Simulation summary

r2SCAN+rVV10 predicts that amorphous Si₀.₇₆Ba₀.₁₄Al₀.₁OxNy (N/(N+O) = 0.16) (remark: a learned potential made the glass) has a Cahill minimum lattice thermal conductivity at room temperature of 0.98 W/(m·K), a high-temperature k_min from the Cahill model of 1.1 W/(m·K), a longitudinal elastic wave speed of 5.43 km/s and a shear-wave velocity VS of 3.15 km/s.
r2SCAN+rVV10 predicts that amorphous C (ρ = 3.079 g/cm³) (remark: a learned potential made the glass) has a Cahill minimum lattice thermal conductivity at room temperature of 1.8 W/(m·K), a high-temperature k_min from the Cahill model of 5.7 W/(m·K), a longitudinal elastic wave speed of 15.8 km/s and a shear-wave velocity VS of 10.0 km/s.